Simulation summary

r2SCAN meta-GGA predicts that an O atom (neighbours Ga at 1.89 Å (which has 4 O), In at 2.05 Å (5 O), In at 2.09 Å (6 O); 3.39 Å from the defect) at interstitial H (charge -1; as H on metal; nearest metals Ga at 1.6 Å, Zn at 2.4 Å, Zn at 2.4 Å, Zn at 2.8 Å and In at 3.0 Å) in a-InGaZnO4 at a low density of 5.24 g/cm³ (remark: such values missed their lab check; a learned potential made the glass; usually not the lowest form at this charge) has a quadrupole coupling C_Q of ¹⁷O of 5.59 MHz and a field-gradient asymmetry η of 0.39.